Calculated properties

[transition-state theory on r²SCAN+rVV10] clean W(110), reaction WF6 → WF5* + F* at a full inhibitor layer of acetic acid (bound by AcOH → C2H3O2* + ½ H2; 7.4 per nm²), less one molecule per cell,, 1.48 nm² slab cell, gas phase at 10 Pa (remark: not checked against measurements; from a constrained structure, not a true saddle; the adsorbed precursor is ionized, so this holds only at about one per cell; the inhibitors move aside, over an unknown barrier; with estimated vibrations): Arrhenius E_a of the reaction from the adsorbed state at 400 °C = 2.04 eV, log10 of the attempt frequency for reaction from the adsorbed state in s⁻¹ at 400 °C = 11.0, log10 of the surface reaction rate constant relative to the adsorbed state, k in s⁻¹, T = 400 °C = -4.2, lg(r_f / s⁻¹) per site, reverse reaction excluded, T = 400 °C = -8.3
[transition-state theory on HSE06-D3(BJ)//r²SCAN+rVV10] amorphous HfO2 with 6.7 OH per nm², reaction Hf(NO3)4 → Hf(NO3)3* + NO3* at a full inhibitor layer of acetic acid (bound by AcOH + OH* → C2H3O2* + H2O; 6.7 per nm²), less one molecule per cell,, 1.19 nm² cell, gas at 10 Pa (remark: not checked against measurements; an unconfirmed saddle; one patch of a glass that a learned potential made; with estimated vibrations): log10 of the surface reaction rate constant relative to the adsorbed state, k in s⁻¹, T = 250 °C = -8.2
[transition-state theory on rev-vdW-DF2//r²SCAN+rVV10] clean TiN(100) surface, reaction Mo(CO)6 → Mo(CO)5* + CO* at a full inhibitor layer of butanoic acid (bound by nPrCOOH → C4H7O2* + ½ H2; 5.6 per nm²), less one molecule per cell,, 1.78 nm² slab cell, gas phase at 10 Pa (remark: not checked against measurements; from a constrained structure, not a true saddle; with estimated vibrations): log10 of the surface reaction rate constant relative to the adsorbed state, k in s⁻¹, T = 250 °C = -6.5
[transition-state theory on optB88-vdW//r²SCAN+rVV10] amorphous SiO₂ with 4.1 OH·nm⁻² following the surface reaction O-H* + Ru(cymene)(chd) → O-Ru(cymene)(chd·H)*, H2 adsorbed, surface cell area 1.45 nm² (remark: not checked against measurements; one patch of a glass that a learned potential made; the precursor's own reaction is doubtful; the slab has a lower form): activation energy for molecular desorption from the Arrhenius equation at 250 °C = 0.11 eV, log10 k_des (k_des in s⁻¹) for desorption of the intact molecule at 150 °C = 10.8, log10 k_des (k_des in s⁻¹) for desorption of the intact molecule at 250 °C = 11.0, log10 k_des (k_des in s⁻¹) for desorption of the intact molecule at 350 °C = 11.2, log10 k_des (k_des in s⁻¹) for desorption of the intact molecule at 450 °C = 11.3
[transition-state theory on optB88-vdW//r²SCAN+rVV10] clean Ru(0001), reaction SiC4H10* + SiC4H9* + H* → Si2C4H11* + C4H9* at a full inhibitor layer of butylsilane (bound by SiH3(nBu) → SiC4H10* + H2; 6.3 per nm²), surface cell area 1.57 nm² (remark: r2SCAN+rVV10 missed its lab check on layers' densities and losses; the products may lie far above their lowest places; with estimated vibrations): log10 of the reverse rate constant in s⁻¹ at 250 °C = 8.8